Calculated properties

ThPb [Pm-3m] by PET-MAD-S 1.6 (machine-learned potential) → formation energy -0.4 eV per atom
SrNbO3 [Imma] by r2SCAN (remark: doubtful: it includes the strain energy of another functional's geometry) → formation energy -3.0 eV per atom